Relaxed structures from a DFT study of these cases:
- a Si dangling bond (backed by two C and one O) with added H near the interface of SiO2 on 3C-SiC(001)
- a Si dangling bond (backed by two C and one O) near the interface of SiO2 on 3C-SiC(001)

They can include metastable forms and reference structures, such as a clean host or a free molecule. Learned potentials proposed many of the starting structures, and made any amorphous part.

A periodic cell (C78H4O73Si115, charge +1, net moment 1 μB), relaxed in r2SCAN:
270
Lattice="11.1075 0 0 0 11.1075 0 -0.1106 0.0159 25.7535" pbc="T T T"
O 9.474 7.995 0.01
O 4.95 9.202 0.015
Si 0.575 4.376 0.488
Si 7.899 4.892 0.543
Si 3.506 5.714 0.471
Si 5.775 7.927 0.59
Si 8.613 9.25 0.589
Si 6.671 1.002 0.748
Si 2.719 1.57 0.657
Si 10.994 0.105 0.809
Si 9.39 2.44 0.81
Si 5.164 3.362 0.821
Si 10.239 6.853 0.826
Si 1.494 8.864 0.752
Si 4.195 10.296 0.891
C 2.076 5.064 1.556
C 4.609 6.842 1.604
C 6.479 4.299 1.731
C 7.204 8.566 1.665
C 1.271 0.941 1.758
C 8.049 1.682 1.846
C 3.83 2.527 1.82
C 10.648 3.428 1.765
C 8.927 5.936 1.762
C 0.407 7.76 1.81
C 9.713 10.262 1.776
C 5.507 0.047 1.875
C 2.876 9.45 1.865
Si 2.925 3.842 2.789
Si 5.534 5.588 2.756
Si 1.276 6.402 2.771
Si 8.038 7.251 2.791
Si 3.76 8.096 2.807
Si 8.884 0.407 2.895
Si 4.661 1.301 2.947
Si 0.419 2.193 2.856
Si 7.255 3.016 2.89
Si 9.791 4.693 2.867
Si 10.604 9 2.885
Si 6.383 9.835 2.85
Si 2.072 10.746 2.915
C 10.217 1.298 3.934
C 4.231 4.723 3.869
C -0.018 5.567 3.91
C 6.772 6.431 3.909
C 2.521 7.238 3.915
C 9.321 8.11 3.924
C 5.072 8.959 3.907
C 3.364 0.454 4.004
C 5.953 2.173 3.982
C 1.678 3.027 3.955
C 8.523 3.859 3.977
C 0.782 9.866 3.965
C 7.632 10.665 3.986
Si 11.052 0.029 5.047
Si 9.369 2.572 5.042
Si 5.076 3.457 5.019
Si 0.819 4.298 5.03
Si 7.642 5.153 5.019
Si 3.381 5.982 5.002
Si 10.21 6.841 5.003
Si 5.926 7.697 5.014
Si 1.658 8.547 5.006
Si 8.49 9.387 5.043
Si 4.225 10.247 5.03
Si 6.791 0.863 5.051
Si 2.516 1.745 5.058
C 1.231 0.881 6.137
C 8.083 1.715 6.124
C 3.804 2.595 6.13
C 10.648 3.436 6.131
C 6.36 4.302 6.11
C 2.1 5.144 6.116
C 8.93 5.996 6.113
C 4.647 6.845 6.107
C 0.379 7.699 6.099
C 7.208 8.54 6.129
C 2.936 9.401 6.112
C 9.777 10.257 6.12
C 5.504 11.109 6.129
Si 8.931 0.43 7.21
Si 4.653 1.296 7.213
Si 0.383 2.155 7.232
Si 7.22 3.007 7.193
Si 2.944 3.868 7.217
Si 9.782 4.716 7.215
Si 5.502 5.573 7.201
Si 1.236 6.426 7.199
Si 8.077 7.271 7.218
Si 3.788 8.125 7.204
Si 10.641 8.981 7.202
Si 6.364 9.829 7.219
Si 2.082 10.694 7.213
C 3.36 0.445 8.308
C 10.206 1.278 8.303
C 5.95 2.15 8.283
C 1.666 3.017 8.318
C 8.498 3.846 8.294
C 4.223 4.724 8.293
C 11.069 5.577 8.304
C 6.783 6.41 8.294
C 2.498 7.288 8.293
C 9.375 8.131 8.302
C 5.069 8.979 8.3
C 0.8 9.837 8.303
C 7.665 10.68 8.298
Si 6.818 0.866 9.37
Si 2.512 1.735 9.413
Si 9.351 2.555 9.39
Si 5.09 3.437 9.368
Si 0.808 4.299 9.41
Si 7.635 5.125 9.382
Si 3.349 6.006 9.376
Si 10.228 6.861 9.41
Si 5.93 7.692 9.38
Si 1.643 8.563 9.407
Si 8.533 9.412 9.404
Si 4.212 10.264 9.393
Si 11.05 11.108 9.414
C 5.531 0.022 10.42
C 8.929 5.979 10.435
C 7.249 8.531 10.435
C 1.203 0.871 10.489
C 8.098 1.687 10.494
C 3.823 2.614 10.467
C 10.625 3.408 10.468
C 6.358 4.257 10.479
C 2.078 5.19 10.493
C 4.618 6.846 10.454
C 0.389 7.735 10.544
C 2.907 9.414 10.497
C 9.8 10.257 10.555
Si 4.698 1.307 11.51
Si 9.751 4.688 11.518
Si 5.476 5.567 11.531
Si 8.096 7.243 11.534
Si 6.391 9.829 11.468
Si 0.362 2.15 11.599
Si 7.235 2.952 11.575
Si 2.957 3.92 11.555
Si 3.767 8.116 11.569
Si 2.058 10.723 11.587
Si 8.945 0.432 11.669
Si 1.222 6.453 11.653
Si 10.649 8.99 11.711
C 3.403 0.487 12.536
C 6.773 6.411 12.544
C 5.104 9 12.502
C 1.702 3.022 12.571
C 8.475 3.845 12.628
C 10.998 5.536 12.597
C 7.631 10.612 12.632
C 5.985 2.092 12.694
C 4.21 4.767 12.699
C 9.357 8.038 12.739
C 10.185 1.335 12.843
C 2.502 7.292 12.836
C 0.807 9.924 12.836
Si 4.251 10.287 13.523
Si 2.674 1.822 13.617
Si 0.787 4.261 13.608
Si 7.491 5.078 13.633
Si 5.99 7.757 13.552
Si 6.641 0.62 13.742
Si 5.089 3.431 13.677
Si 9.966 6.555 13.785
Si 8.372 9.274 13.763
Si 9.425 2.802 13.866
Si 3.612 6.144 13.918
Si 1.861 8.769 13.889
Si 0.199 0.275 13.984
O 3.863 2.624 14.444
O 6.283 4.283 14.444
O 4.881 7.034 14.435
O 3.182 9.54 14.44
O 5.335 11.035 14.428
O 1.555 1.063 14.492
O 10.752 3.512 14.462
H 1.721 4.885 14.498
O 8.639 5.852 14.467
O 7.101 8.5 14.471
H 9.229 9.766 14.826
O 7.547 0.612 15.072
O 10.886 6.576 15.1
O 8.552 2.802 15.251
O 1.169 8.597 15.333
O 3.2 5.739 15.434
O 10.66 0.062 15.468
Si 7.894 1.674 16.226
Si 0.439 7.496 16.236
Si 10.559 0.751 16.946
O 2.074 4.068 16.948
Si 2.643 5.575 16.938
O 6.56 2.05 17.039
O 0.204 2.178 16.965
H 5.888 9.605 16.991
O 10.43 8.176 17.136
O 8.988 1.053 17.214
O 1.439 6.639 17.156
Si 1.164 3.103 17.863
O 5.931 9.58 17.949
O 5.707 4.268 17.956
O 3.696 5.859 18.124
O -0.024 10.9 18.129
O 6.084 6.918 18.193
Si 6.074 2.763 18.415
O 8.241 8.342 18.412
O 2.149 2.056 18.6
Si 5.219 5.643 18.647
Si 9.754 7.872 18.572
Si 6.661 8.346 18.695
O 0.314 4.077 18.84
O 9.809 6.275 18.863
O 4.786 2.037 19.121
O 7.37 2.807 19.382
Si 10.615 10.447 19.618
Si 3.279 2.184 19.74
Si 10.535 5.102 19.717
O 10.54 8.813 19.655
O 9.111 10.976 19.865
O 5.434 5.478 20.24
O 3.114 3.671 20.333
O 6.449 8.558 20.289
O 9.44 4.166 20.454
O 0.452 0.047 20.724
Si 8.167 3.205 20.736
O 0.361 5.952 20.731
O 6.673 0.022 20.874
O 2.849 1.187 20.945
O 2.041 8.248 20.87
O 4.308 9.756 21.116
Si 8.26 0.273 21.168
Si 5.91 9.736 21.263
Si 1.52 6.801 21.437
O 8.575 1.829 21.488
O 2.873 5.92 21.458
O 7.165 4.007 21.694
Si 5.901 4.989 21.708
Si 1.587 0.549 21.765
Si 3.175 4.381 21.776
Si 3.018 9.136 21.855
O 4.656 4.208 22.383
O 8.719 10.394 22.397
O 2.161 10.345 22.5
O 6.299 6.249 22.601
O 2.087 3.844 22.819
O 6.327 9.486 22.821
O 0.993 1.547 22.923
O 1.118 7.037 23.005
O 3.476 8.174 23.08
O 8.206 7.808 23.328
Si 7.867 9.398 23.356
Si 1.447 2.809 23.854
Si 7.112 6.737 23.881
Si 2.385 7.367 23.96
O 2.964 6.071 24.694
O 0.377 3.571 24.812
O 7.725 5.592 24.826
O 6.058 7.35 24.922
O 8.087 9.879 24.89
O 2.472 2.412 25.035
O 2.013 8.224 25.231
H 7.05 0.235 25.408
O 3.332 0.289 25.746
O 10.059 1.268 25.735
O 5.771 2.223 25.713
O 8.511 3.563 25.703
O 4.35 4.515 25.716
O 10.891 5.771 25.69
O 0.533 10.068 25.746

A periodic cell (C78H4O73Si115, charge +2), relaxed in r2SCAN:
270
Lattice="11.1075 0 0 0 11.1075 0 -0.1106 0.0159 25.7535" pbc="T T T"
O 9.476 8 0.009
O 4.954 9.207 0.012
Si 0.575 4.376 0.478
Si 7.9 4.898 0.535
Si 3.502 5.718 0.461
Si 2.718 1.575 0.648
Si 5.774 7.927 0.58
Si 8.612 9.254 0.582
Si 6.67 1.005 0.742
Si 1.496 8.865 0.744
Si 10.994 0.106 0.801
Si 9.39 2.442 0.802
Si 5.164 3.366 0.813
Si 10.239 6.856 0.819
Si 4.194 10.299 0.883
C 2.075 5.066 1.554
C 4.607 6.845 1.601
C 6.479 4.303 1.727
C 7.204 8.567 1.661
C 1.271 0.943 1.754
C 8.047 1.683 1.842
C 3.83 2.53 1.816
C 10.647 3.43 1.763
C 8.929 5.939 1.761
C 0.408 7.761 1.807
C 9.714 10.264 1.774
C 5.507 0.049 1.872
C 2.876 9.453 1.863
Si 5.532 5.592 2.749
Si 2.924 3.846 2.782
Si 1.276 6.403 2.764
Si 8.038 7.254 2.785
Si 3.76 8.098 2.801
Si 6.383 9.835 2.844
Si 8.884 0.409 2.89
Si 4.66 1.305 2.941
Si 0.418 2.194 2.85
Si 7.254 3.021 2.884
Si 9.792 4.695 2.862
Si 10.604 9.002 2.879
Si 2.071 10.749 2.909
C 10.218 1.299 3.932
C 4.232 4.723 3.865
C -0.016 5.567 3.907
C 6.773 6.432 3.905
C 2.522 7.238 3.912
C 9.322 8.111 3.922
C 5.073 8.96 3.905
C 3.365 0.455 4.001
C 5.954 2.174 3.979
C 1.679 3.028 3.951
C 8.524 3.859 3.974
C 0.783 9.866 3.962
C 7.633 10.665 3.983
Si 11.052 0.031 5.045
Si 6.792 0.864 5.048
Si 9.369 2.574 5.04
Si 5.075 3.46 5.015
Si 0.819 4.3 5.026
Si 7.641 5.155 5.015
Si 3.381 5.983 4.999
Si 10.211 6.843 4.999
Si 5.926 7.699 5.011
Si 1.659 8.547 5.003
Si 8.49 9.388 5.04
Si 4.226 10.248 5.027
Si 2.516 1.747 5.055
C 1.233 0.88 6.135
C 8.085 1.713 6.122
C 3.806 2.594 6.127
C 10.65 3.435 6.128
C 6.362 4.301 6.106
C 2.103 5.142 6.113
C 8.932 5.995 6.11
C 4.649 6.844 6.105
C 0.381 7.698 6.097
C 7.21 8.539 6.127
C 2.938 9.4 6.11
C 9.779 10.256 6.118
C 5.506 11.108 6.127
Si 8.933 0.429 7.209
Si 4.654 1.295 7.213
Si 0.385 2.155 7.231
Si 7.221 3.007 7.193
Si 2.945 3.868 7.217
Si 9.783 4.716 7.215
Si 5.503 5.573 7.2
Si 1.236 6.426 7.199
Si 8.078 7.27 7.217
Si 3.789 8.124 7.203
Si 10.643 8.98 7.202
Si 6.366 9.828 7.218
Si 2.084 10.693 7.213
C 3.363 0.443 8.307
C 10.21 1.275 8.302
C 5.953 2.148 8.282
C 1.669 3.014 8.316
C 8.501 3.843 8.293
C 4.226 4.722 8.291
C -0.036 5.574 8.302
C 6.787 6.406 8.292
C 2.501 7.285 8.292
C 9.378 8.127 8.3
C 5.072 8.976 8.299
C 0.803 9.834 8.301
C 7.668 10.677 8.296
Si 6.82 0.863 9.372
Si 2.515 1.733 9.415
Si 9.354 2.553 9.393
Si 5.092 3.434 9.37
Si 0.81 4.297 9.413
Si 7.637 5.122 9.385
Si 3.351 6.004 9.379
Si 10.23 6.858 9.413
Si 5.932 7.69 9.384
Si 1.646 8.561 9.41
Si 8.536 9.409 9.406
Si 4.214 10.262 9.395
Si 11.053 11.106 9.417
C 5.535 0.017 10.421
C 8.934 5.974 10.436
C 7.254 8.526 10.436
C 1.206 0.868 10.488
C 8.102 1.682 10.494
C 3.826 2.61 10.467
C 10.629 3.404 10.468
C 6.362 4.253 10.48
C 2.081 5.187 10.493
C 4.622 6.843 10.455
C 0.391 7.731 10.543
C 2.91 9.41 10.497
C 9.804 10.252 10.554
Si 4.702 1.304 11.516
Si 9.754 4.684 11.525
Si 5.479 5.564 11.538
Si 8.101 7.24 11.541
Si 6.395 9.825 11.473
Si 0.365 2.146 11.606
Si 7.237 2.948 11.581
Si 2.961 3.916 11.561
Si 3.768 8.112 11.576
Si 2.06 10.72 11.593
Si 8.948 0.428 11.675
Si 1.225 6.449 11.66
Si 10.652 8.987 11.718
C 3.406 0.483 12.538
C 6.778 6.406 12.547
C 5.108 8.994 12.504
C 1.706 3.017 12.573
C 8.48 3.84 12.631
C 11.002 5.531 12.599
C 7.636 10.606 12.634
C 5.988 2.087 12.696
C 4.211 4.764 12.703
C 9.362 8.033 12.742
C 10.189 1.331 12.843
C 2.503 7.29 12.836
C 0.809 9.922 12.836
Si 4.254 10.281 13.53
Si 2.678 1.818 13.625
Si 0.793 4.257 13.617
Si 7.495 5.073 13.643
Si 5.994 7.752 13.56
Si 6.647 0.616 13.75
Si 5.092 3.427 13.685
Si 9.974 6.55 13.795
Si 8.378 9.27 13.774
Si 9.426 2.797 13.879
Si 3.61 6.142 13.93
Si 1.858 8.766 13.898
Si 0.2 0.272 13.996
O 3.866 2.62 14.447
O 6.285 4.28 14.447
O 4.885 7.028 14.437
O 3.184 9.533 14.442
O 5.339 11.031 14.43
O 1.559 1.058 14.494
O 10.757 3.505 14.465
H 1.735 4.877 14.501
O 8.646 5.847 14.471
O 7.107 8.495 14.473
H 9.239 9.763 14.832
O 7.557 0.612 15.072
O 10.902 6.569 15.1
O 8.55 2.802 15.256
O 1.158 8.601 15.334
O 3.188 5.75 15.44
O 10.655 0.067 15.472
Si 7.891 1.672 16.237
Si 0.434 7.499 16.246
O 2.05 4.078 16.939
Si 10.558 0.752 16.959
O 6.553 2.051 17.034
O 0.197 2.181 16.969
Si 2.632 5.579 16.95
H 5.832 9.6 17.019
O 10.41 8.176 17.125
O 8.985 1.05 17.22
O 1.438 6.654 17.168
Si 1.156 3.109 17.869
O 5.708 4.272 17.951
O 5.921 9.59 17.973
O 3.689 5.849 18.131
O -0.021 10.896 18.131
O 6.067 6.926 18.196
Si 6.071 2.767 18.416
O 8.229 8.34 18.409
O 2.152 2.066 18.594
Si 5.215 5.643 18.65
Si 9.742 7.87 18.568
Si 6.652 8.349 18.706
O 9.805 6.273 18.849
O 0.308 4.076 18.852
O 4.785 2.042 19.122
O 7.373 2.808 19.373
O 10.537 8.806 19.647
Si 10.615 10.44 19.62
Si 3.278 2.188 19.74
Si 10.524 5.108 19.72
O 9.111 10.97 19.861
O 5.43 5.473 20.241
O 3.114 3.674 20.336
O 6.455 8.557 20.303
O 9.424 4.181 20.46
O 0.451 0.038 20.727
Si 8.161 3.205 20.734
O 0.345 5.966 20.733
O 6.674 0.025 20.873
O 2.843 1.19 20.942
O 2.035 8.257 20.869
O 4.308 9.759 21.113
Si 8.262 0.276 21.162
Si 5.91 9.741 21.265
Si 1.508 6.812 21.434
O 8.583 1.83 21.48
O 2.857 5.927 21.456
O 7.145 3.985 21.696
Si 5.896 4.984 21.709
Si 1.587 0.546 21.764
Si 3.166 4.39 21.775
Si 3.019 9.139 21.851
O 4.643 4.226 22.396
O 8.722 10.401 22.396
O 2.166 10.348 22.505
O 6.313 6.245 22.592
O 2.075 3.852 22.816
O 6.325 9.496 22.826
O 0.992 1.543 22.926
O 1.11 7.051 23.005
O 3.478 8.173 23.075
O 8.206 7.819 23.335
Si 7.866 9.409 23.351
Si 1.443 2.81 23.845
Si 7.114 6.742 23.873
Si 2.384 7.37 23.951
O 2.949 6.067 24.689
O 0.37 3.564 24.813
O 7.736 5.605 24.827
O 6.05 7.34 24.917
O 8.087 9.89 24.89
O 2.471 2.424 25.033
O 2.034 8.225 25.235
H 7.049 0.231 25.405
O 3.33 0.293 25.742
O 10.057 1.269 25.732
O 5.77 2.225 25.709
O 8.508 3.565 25.701
O 4.352 4.522 25.713
O 10.892 5.773 25.687
O 0.532 10.067 25.743

A periodic cell (C78H5O73Si115, charge -1), relaxed in r2SCAN:
271
Lattice="11.1075 0 0 0 11.1075 0 -0.1106 0.0159 25.7535" pbc="T T T"
O 9.465 7.992 0.01
O 4.938 9.199 0.017
Si 0.57 4.38 0.5
Si 3.506 5.71 0.486
Si 7.89 4.888 0.556
Si 5.77 7.929 0.602
Si 8.607 9.248 0.601
Si 2.714 1.563 0.671
Si 10.987 0.107 0.819
Si 6.665 1.002 0.759
Si 9.383 2.44 0.82
Si 5.157 3.359 0.83
Si 10.231 6.853 0.835
Si 1.484 8.866 0.762
Si 4.19 10.294 0.903
C 2.071 5.063 1.557
C 4.606 6.839 1.605
C 6.472 4.297 1.733
C 7.198 8.566 1.667
C 1.265 0.94 1.761
C 8.043 1.681 1.848
C 3.823 2.525 1.823
C 10.643 3.428 1.766
C 8.919 5.935 1.762
C 0.4 7.759 1.81
C 9.706 10.262 1.777
C 5.502 0.045 1.879
C 2.869 9.447 1.866
Si 2.919 3.839 2.8
Si 5.529 5.585 2.768
Si 1.268 6.403 2.782
Si 8.032 7.25 2.801
Si 3.754 8.095 2.818
Si 8.878 0.407 2.905
Si 0.413 2.192 2.865
Si 7.249 3.014 2.902
Si 9.785 4.692 2.877
Si 10.597 8.999 2.894
Si 6.377 9.835 2.862
Si 2.066 10.743 2.925
Si 4.655 1.298 2.958
C 10.212 1.297 3.932
C 4.225 4.721 3.869
C 11.083 5.567 3.91
C 6.766 6.431 3.91
C 2.515 7.236 3.916
C 9.315 8.109 3.924
C 5.065 8.956 3.907
C 3.358 0.451 4.004
C 5.946 2.172 3.984
C 1.67 3.027 3.955
C 8.517 3.858 3.977
C 0.774 9.864 3.966
C 7.627 10.664 3.987
Si 9.363 2.57 5.049
Si 5.07 3.455 5.029
Si 0.813 4.296 5.038
Si 7.635 5.152 5.027
Si 3.375 5.979 5.011
Si 10.203 6.84 5.012
Si 5.919 7.696 5.024
Si 1.651 8.546 5.015
Si 4.219 10.245 5.039
Si 11.044 0.028 5.056
Si 6.785 0.862 5.062
Si 2.509 1.743 5.065
Si 8.483 9.388 5.052
C 1.225 0.878 6.135
C 8.08 1.713 6.122
C 3.793 2.594 6.127
C 10.639 3.436 6.129
C 6.354 4.304 6.108
C 2.094 5.142 6.116
C 8.924 5.996 6.114
C 4.64 6.841 6.105
C 0.372 7.698 6.099
C 7.201 8.542 6.128
C 2.928 9.399 6.112
C 9.77 10.257 6.121
C 5.496 11.105 6.127
Si 8.918 0.428 7.221
Si 4.647 1.295 7.212
Si 0.376 2.153 7.231
Si 7.212 3.004 7.193
Si 2.943 3.867 7.226
Si 9.774 4.713 7.221
Si 5.492 5.566 7.21
Si 1.23 6.423 7.202
Si 8.07 7.273 7.219
Si 3.782 8.12 7.204
Si 10.633 8.981 7.206
Si 6.361 9.834 7.229
Si 2.077 10.693 7.219
C 5.941 2.149 8.248
C 3.354 0.444 8.311
C 10.204 1.276 8.298
C 1.654 3.016 8.31
C 8.49 3.844 8.297
C 4.22 4.716 8.299
C 11.063 5.577 8.302
C 6.778 6.413 8.286
C 2.492 7.286 8.292
C 9.368 8.131 8.301
C 5.06 8.972 8.29
C 0.793 9.835 8.303
C 7.651 10.69 8.307
Si 6.784 0.9 9.412
Si 2.497 1.74 9.413
Si 9.354 2.547 9.391
Si 5.103 3.404 9.402
Si 0.804 4.299 9.408
Si 7.627 5.134 9.38
Si 3.346 6 9.372
Si 10.222 6.86 9.407
Si 5.923 7.692 9.375
Si 1.636 8.56 9.406
Si 8.521 9.416 9.399
Si 4.207 10.25 9.392
Si 11.04 11.104 9.413
C 8.93 5.979 10.432
C 7.247 8.522 10.434
C 5.519 11.062 10.417
C 1.19 0.867 10.487
C 8.143 1.67 10.499
H 5.952 2.133 10.501
C 3.764 2.63 10.465
C 10.625 3.412 10.465
C 6.357 4.312 10.476
C 2.069 5.196 10.493
C 4.607 6.853 10.451
C 0.383 7.732 10.543
C 2.896 9.41 10.495
C 9.796 10.245 10.554
Si 4.767 1.347 11.456
Si 7.178 2.915 11.529
Si 2.939 3.921 11.547
Si 9.735 4.68 11.511
Si 5.473 5.58 11.521
Si 8.09 7.237 11.524
Si 6.384 9.811 11.464
Si 0.357 2.15 11.589
Si 1.213 6.449 11.645
Si 3.764 8.119 11.56
Si 2.07 10.734 11.578
Si 8.948 0.424 11.661
Si 10.645 8.986 11.7
C 3.422 0.503 12.511
C 6.766 6.419 12.547
C 5.098 8.993 12.508
C 1.689 3.024 12.577
C 8.452 3.836 12.606
C 10.989 5.532 12.598
C 7.627 10.606 12.636
C 4.208 4.762 12.694
C 9.351 8.033 12.735
C 10.184 1.328 12.843
C 6 2.084 12.772
C 2.498 7.288 12.833
C 0.805 9.921 12.832
Si 4.244 10.3 13.499
Si 2.68 1.817 13.594
Si 0.766 4.25 13.605
Si 7.483 5.069 13.61
Si 5.983 7.756 13.553
Si 5.091 3.425 13.686
Si 6.633 0.607 13.759
Si 9.405 2.797 13.825
Si 9.95 6.548 13.77
Si 8.366 9.266 13.752
Si 3.618 6.14 13.895
Si 1.866 8.769 13.87
Si 0.206 0.275 13.962
O 4.875 7.031 14.444
O 3.176 9.551 14.427
O 5.326 11.013 14.441
O 1.559 1.061 14.484
O 3.842 2.637 14.451
O 10.721 3.508 14.462
O 6.272 4.306 14.454
H 1.678 4.872 14.521
O 8.629 5.843 14.46
O 7.098 8.497 14.479
H 9.229 9.746 14.817
O 7.528 0.542 15.116
O 10.848 6.583 15.111
O 8.528 2.762 15.22
O 1.194 8.577 15.331
O 3.199 5.727 15.42
O 10.672 0.056 15.464
Si 7.896 1.646 16.209
Si 0.448 7.485 16.218
Si 10.568 0.755 16.924
Si 2.659 5.575 16.918
H 5.962 9.616 16.943
O 0.223 2.179 16.963
O 2.124 4.055 16.983
O 6.576 2.036 17.053
O 9.004 1.068 17.218
O 1.433 6.612 17.151
O 10.472 8.183 17.156
Si 1.181 3.097 17.858
O 5.951 9.564 17.903
O 5.707 4.261 17.963
O 3.714 5.884 18.11
O -0.021 10.913 18.127
O 6.122 6.905 18.192
Si 6.083 2.756 18.411
O 8.264 8.351 18.418
O 2.145 2.042 18.62
Si 5.229 5.646 18.636
Si 9.78 7.88 18.574
Si 6.681 8.347 18.669
O 0.322 4.072 18.834
O 9.82 6.285 18.883
O 4.793 2.034 19.128
O 7.368 2.811 19.396
Si 10.621 10.463 19.611
Si 3.287 2.183 19.743
Si 10.552 5.099 19.712
O 10.547 8.828 19.668
O 9.117 10.99 19.873
O 5.44 5.487 20.235
O 3.12 3.671 20.334
O 6.444 8.57 20.262
O 9.458 4.159 20.453
O 0.459 0.063 20.72
Si 8.175 3.211 20.739
O 0.385 5.938 20.731
O 6.676 0.025 20.874
O 2.054 8.241 20.87
O 2.865 1.191 20.958
O 4.31 9.757 21.117
Si 8.262 0.276 21.174
Si 5.914 9.734 21.254
Si 1.539 6.793 21.44
O 8.57 1.834 21.501
O 2.894 5.916 21.465
O 7.188 4.036 21.694
Si 5.91 5.001 21.703
Si 1.592 0.558 21.766
Si 3.189 4.374 21.78
Si 3.021 9.136 21.859
O 4.676 4.197 22.372
O 8.716 10.392 22.399
O 2.158 10.345 22.493
O 6.288 6.259 22.605
O 2.106 3.837 22.824
O 6.331 9.478 22.808
O 0.994 1.556 22.918
O 1.129 7.029 23.002
O 3.475 8.178 23.084
O 8.204 7.8 23.322
Si 7.867 9.392 23.363
Si 1.452 2.812 23.866
Si 7.107 6.737 23.892
Si 2.386 7.37 23.972
O 2.974 6.082 24.703
O 0.383 3.584 24.809
O 7.704 5.58 24.827
O 6.061 7.371 24.921
O 8.083 9.873 24.89
O 2.47 2.397 25.036
O 1.988 8.237 25.221
H 7.041 0.241 25.412
O 10.055 1.271 25.737
O 5.765 2.222 25.716
O 8.508 3.563 25.703
O 4.34 4.507 25.716
O 10.882 5.772 25.691
O 0.525 10.072 25.749
O 3.328 0.285 25.75
